Q: What does RPBE//r²SCAN+rVV10 give for the reaction GaMe3 → C3H8Ga* + H* (by C-H scission; GaMe3 = trimethylgallium) on clean Mo(110) (1.12 nm² cell) (remark: r2SCAN+rVV10 missed its lab check on barriers)?
A: The ΔE<sub>TS</sub> (vs. separated reactants) is 0.26 eV.

Q: What does r²SCAN-D4//PBE0-D3(BJ) give for the gas-phase reaction MoO2F2 + H2 → MoO2HF + HF (remark: not checked against measurements)?
A: The enthalpy of activation, ΔH‡, at T = 298 K for a single step, with separated reactants as the zero of enthalpy is 152.4 kJ/mol.

Q: What does ωB97M-V//ωB97X-D3(BJ) give for the gas-phase dissociative electron attachment e⁻ + SnMe3(NC4H8) → SnMe3⁻ + NC4H8 (ligand: pyrrolidino) (remark: not checked against measurements)?
A: The thermodynamic threshold (T = 0 K) is 1.13 eV.

Task: estimate the CCSD(T)//ωB97X-D3(BJ) result for gaseous Si(CF3)Cl3 (name: trichloro(trifluoromethyl)silane).
Answer: adiabatic EA 0.81 eV

Q: What does r²SCAN+rVV10 give for the band of the wag of SiH2 bonded to Ge and Si (one mode per cell) at the reacting site after the step Si2H6(g) → Si2H5* + H* (at neighbouring atoms of two dimers in one row (bare Si and bare Ge)) on Si(001)-2×1 surface without adsorbates (2.4 nm² cell) (remark: not checked against measurements; this method's intensities are noisy on Si and Ge, and weak ones by twofold or more; the product may have lower forms)?
A: The surface-normal component of the infrared intensity per cell is 22 km/mol.

Task: estimate the rev-vdW-DF2 result for gaseous Ir(C15H27Si)(C6H10) (C15H27Si has SMILES Cc1c(C)c([Si](C)(C)C(C)(C)C)[c-](C)c1C, C6H10 has SMILES C=C(C)C(=C)C) (from the crystal with space group P-1, 2 formula units per primitive cell, hypothetical packing copied from the Rh analogue).
Answer: dipole moment 2.11 D and average iridium–carbon bond length 2.188 angstrom

Task: estimate the PBEsol result for TiO<sub>2</sub>:Zr (rutile, 1 Zr_Ti in 8 f.u.) ((110) film clamped to the lattice of IrO2, space group Cm, the ideal rutile cell's axes a ≤ b, single domain at 0 K and fixed strain) (remark: the same calculation in r2SCAN+rVV10 missed its lab check; for one orientation of the dopants; seems to include a switch that may be irreversible; the cell is polar, so this may be a frozen ferroelectric's response; its symmetry isn't settled; undoped rutile TiO2 comes out much too soft).
Answer: relative permittivity normal to the film between −1 and +1 MV/cm 201, out-of-plane polarization change ΔP<sub>⊥</sub> under a field of 1 MV/cm applied in the stiffer sense 14.31 μC/cm2 and energy stored per unit volume at a through-thickness field of 1 MV/cm of the stiffer polarity 6.87 J/cm³

Task: estimate the r2SCAN result for N on O's site next to a vacancy of O in alpha-Al2O3 in R-3c (in its lowest form at each charge) (remark: not checked against measurements).
Answer: relaxation volume ΔV<sub>rel</sub> of the -1 charge state, Fermi energy at the valence band edge 1.7 Å^3, trace of the relaxation volume tensor for q = -1, E<sub>F</sub> at the CBM -6.2 Å^3, dE_f/dε_∥ ((001) biaxial strain, tension positive, charge state -1, E<sub>F</sub> = E<sub>VBM</sub>) -124 meV/%, dE_f/dε for uniaxial stress ∥ [100] (ε > 0 in tension, q = -1, E<sub>F</sub> = E<sub>VBM</sub>, min. over orientations) -72 meV/% and max. dE_f/dε over orientations (uniaxial stress ∥ [100], tensile ε > 0, q = -1, E<sub>F</sub> = E<sub>VBM</sub>) -14 meV/%

Q: What does r2SCAN give for the complex of an interstitial N atom and a substitutional P_Cu defect in Cu in Fm-3m (108-site supercell) (remark: not checked against measurements; only an order of magnitude, with no vibrational entropy)?
A: The base-10 logarithm of the mass-action constant for pair formation at 100 °C (dilute solution, concentrations per host atom) is 7.1 and the base-10 logarithm of the mass-action constant for pair formation at 400 °C (dilute solution, concentrations per host atom) is 4.3.

Task: estimate the ωB97X-D3(BJ) result for gaseous FeO (name: iron monoxide).
Answer: distance between Fe and O 1.597 angstrom

Task: estimate the HSE06-D3(BJ) on r²SCAN+rVV10 geometries result for R-type 2L-BN in a sliding-induced stacking transition from Ab Bc to Ab Ca (at -4% biaxial strain, sites lettered from the bottom, anions in capitals) (remark: not checked against measurements).
Answer: change in electrostatic potential difference across the slab (vacuum above minus vacuum below) -179.3 mV and half the magnitude of the change in 2D out-of-plane polarization on switching 0.794 pC/m

Task: estimate the r²SCAN + dilute-defect thermodynamics with r²SCAN vibrations result for V<sub>Al</sub> in Al3 Hf1 in I4/mmm (site of multiplicity 2 and symmetry 4/mmm, D022 structure) (remark: this method missed its lab check on diffusion in compounds).
Answer: log10 of the equilibrium defect concentration per lattice site at 400 °C in the stoichiometric crystal -16.1, log10 of the equilibrium defect concentration per lattice site at 400 °C with 0.2 at.% excess Al -19.3 and log10 of the equilibrium defect concentration per lattice site at 400 °C with 0.2 at.% excess Hf -14.7

Task: estimate the r²SCAN+rVV10 result for acetylacetone (enol) adsorbed on a-HfO<sub>2</sub> with a surface OH coverage of 6.7 per nm² (1.19 nm² cell) (remark: not checked against measurements; one patch of a glass that a learned potential made).
Answer: energy change on adsorption of the intact molecule (negative if bound) -1.41 eV

Task: estimate the r2SCAN result for an In atom (bonded to 6 O; 2.50 Å from the defect) at an O vacancy holding two H (charge +2; as one H on metal and a hydroxyl; the missing O was bonded to 2 Ga and 1 Zn; nearest metals Ga at 2.0 Å, Zn at 2.1 Å, Ga at 2.5 Å, Ga at 3.1 Å and In at 3.4 Å) in amorphous-phase InGaZnO<sub>4</sub> (remark: not checked against measurements; a learned potential made the glass; without the cell's charged background, about 0.2 eV higher per unit of positive charge; with the core hole its sign may differ).
Answer: ΔE<sub>B</sub>(In 1s, initial state) with respect to the pristine-film In average 0.28 eV and initial-state indium 1s core-electron binding energy minus that of the same atom without the defect 0.41 eV

Task: estimate the CCSD(T)//ωB97X-D3(BJ) result for the gas-phase dissociation GeMe2Cl → GeMe2 + Cl (remark: not checked against measurements; a structure keeps a stray imaginary mode).
Answer: bond dissociation energy (BDE) at 0 K 3.09 eV

Task: estimate the HSE06 + Boltzmann transport with a constant mean free path result for L21 LuAu<sub>2</sub>In (r2SCAN structure) (remark: the same calculation in r2SCAN missed its lab check; the mean Hall coefficient's sign depends on the scattering that is assumed).
Answer: low-field Hall coefficient R<sub>0</sub> at T = 295 K 0.713 ×10⁻¹⁰ m³/C

Q: What does rev-vdW-DF2 give for the fragmentation of surface-bound SiH<sub>2</sub>N(CH<sub>3</sub>)<sub>2</sub> into surface-bound N(CH<sub>3</sub>)<sub>2</sub> and SiH<sub>2</sub> on the silicon-terminated (10-11) face of MoSi<sub>2</sub> in its hexagonal form (remark: further bonds break past the saddle)?
A: The N-Si bond length in the transition state (breaking bond) is 2.59 angstrom, the ν‡ (magnitude of the imaginary frequency, fixed slab) is 65 cm⁻¹, the q<sub>ads</sub>(TS), net Bader charge is -0.88 e and the ZPE(TS) − ZPE(reactant state) is -0.08 eV.

Task: estimate the ωB97M-V/SMD//B3LYP-D4 result for the first transition state in the aqueous cleavage of the Si-O bond of Si(OSiH3)2(CH3)-OSiH3 (a cluster model of a low-k organosilicate) by HF (3 further explicit waters, etchant at 1 mol/L, associative path; at this point: Si-F forms and 2 H transfers).
Answer: WBI(Si–O_leaving) 0.64, q<sub>IAO</sub>(central Si) 1.78 e, q<sub>IAO</sub>(leaving O) -0.99 e and Wiberg bond order of the Si–F bond being formed 0.36

Q: What does PBEsol give for P<sub>i</sub> in Rh1 Si1 in Pnma (remark: not checked against measurements; a host atom left its site as it relaxed; may not be converged with the cell's size; may depend on the cell's size)?
A: The E<sub>f</sub> − E<sub>f</sub>,min for P sites, Rh-rich limit bounded by zero native defect formation energy is 4.68 eV, the E<sub>f</sub> − E<sub>f</sub>,min for P sites, Si-rich limit bounded by zero native defect formation energy is 1.67 eV and the formation energy above that of the most favorable P site, for chemical potentials at the middle of their allowed range is 3.18 eV.

Task: estimate the PBEsol + spin-orbit coupling + Boltzmann transport result for rough Ir(111) (fcc, 0.5 ML self-adatoms, random lattice sites) (mean of 2 samples, 102 Å² surface cell) (remark: the same calculation in r2SCAN missed its lab check).
Answer: non-specularity 1 − p of electron scattering (0 if specular) 0.852 and (ρ − ρ<sub>bulk</sub>)·d per surface of a thick film 5.31 μΩ cm nm

Task: estimate the ωB97M-V//ωB97X-D3(BJ) result for the gas-phase dissociative ionization e⁻ + WClBr3 → WClBr2⁺ + Br + 2 e⁻ (remark: not checked against measurements; a ground state's spin is unsure).
Answer: thermodynamic threshold (T = 0 K) 11.28 eV

Q: What does ωB97X-D3(BJ) give for gaseous GaBr3(NCMe)⁻ (doublet, in loosely held pieces, anion of: (acetonitrile)tribromogallium)?
A: The zero-point vibrational energy (ZPVE) is 1.323 eV.

Q: What does optB88-vdW//rev-vdW-DF2 give for the reaction Al(Me-amd)(C2H5)* → Al(C2H5)* + Me-amd* on Al-terminated θ-CuAl2(001) (Me-amd: N,N'-dimethylacetamidinate) (remark: this method puts whole depositions too far uphill)?
A: The ΔE<sub>rxn</sub> (species adsorbed separately) is 0.35 eV.

Task: estimate the harmonic transition-state theory on optB88-vdW//rev-vdW-DF2 result for the surface reaction SiCl<sub>3</sub>N(CH<sub>3</sub>)<sub>2</sub>_ads → N(CH<sub>3</sub>)<sub>2</sub>_ads + SiCl<sub>3</sub>_ads at the Ni/Si-terminated (111) surface of NiSi (remark: the same calculation in rev-vdW-DF2 missed its lab check on barriers; only an estimate, as no saddle converged; further bonds break past the saddle).
Answer: log10 of the forward rate coefficient in s⁻¹ at 200 °C 3.7, log10 of the forward rate coefficient in s⁻¹ at 300 °C 5.4, log10 of the forward rate coefficient in s⁻¹ at 400 °C 6.5, log10 of the reverse rate constant in s⁻¹ at 300 °C, per site at unit coverages -6.2 and log10 of the reactive sticking coefficient at 300 °C -6.7